We ran HSE on a pair made of a Ge-for-Ga substitution and a Fe-for-Ga substitution in α-GaN (total magnetic moment 5 μB for q = +1 and 4 μB for q = 0) (remark: such values missed their lab check) and found that its PL FWHM (0 K, hole capture, initial charge 0) is 0.46 eV. When Hf(NH3)I2* → Hf(NH2)(HI)I* on Hf/N-terminated HfN(100) is calculated with harmonic transition-state theory on r2SCAN+rVV10//rev-vdW-DF2 (remark: the same calculation in rev-vdW-DF2 missed its lab check on barriers; only an estimate, as no saddle converged), the log10(kf/s⁻¹) at 200 °C is -2.9, the log10(kf/s⁻¹) at 300 °C is -0.1, the log10(kf/s⁻¹) at 400 °C is 1.8 and the decadic logarithm of the backward rate coefficient in s⁻¹ at 300 °C is 11.0.